Q: What does HSE give for Ba2InRuO6 (space group No. 164)?
A: The narrowing of the HSE06 gap on aligning the spins is 0.15 eV and the HSE06 gap with parallel spins is 2.41 eV.